Crystal; Symmetry; Method; Remark; Lowest optical phonon frequency at Γ (imaginary shown as negative) [cm⁻¹]
NbCo6Ag5; Cmmm, orthorhombic; SevenNet-l3i5 (machine-learned potential); -; 27.02
Pd6Ge2Si; P-62m, hexagonal; PET-OMat-S (machine-learned potential); -; 57.70
KCoO2; R-3m, rhombohedral; PET-MAD-S 1.6+D3(BJ) (machine-learned potential); -; 141.9
AgCu4Sn; F-43m; SevenNet-l3i5 (machine-learned potential); -; 65.01
Sr4Al5Si; Amm2, orthorhombic; SevenNet-0 (machine-learned potential); -; 41.40
MoReS4; Pmmn, orthorhombic; rVV10; -; 26.71
TaTi2Si2C5; P3m1, trigonal; DFT-HSE06; -; 62.52
CdLa5S8; I-4, tetragonal; PET-OMat-S (machine-learned potential); -; 40.16
RhPtAgAl; F-43m, cubic; DFT-PBEsol; -; 114.9
Pt2CuZn; I4/mmm, tetragonal; PET-OMAD-S (machine-learned potential); -; 100.7
AgCuZnGeTe4; I-4; SevenNet-0 (machine-learned potential); -; 38.42
C3H20N4O10; Fmm2; r2SCAN+D3(BJ); -; 66.65
Ca2MgRh2; Immm, orthorhombic; DFT-r2SCAN; -; 76.77
Ba3GeO5; P-43m, cubic; rigid-ion Morse (force field); -; 45.62
B5N3As2; Cm, monoclinic; MACE-MPA-0 (machine-learned potential); doubtful: it relaxed to a cell whose proportions differ from the given one's by over 8%; 160.0
MgPb3Se2Te2; R3m, rhombohedral; PET-OMat-S (machine-learned potential); -; 33.46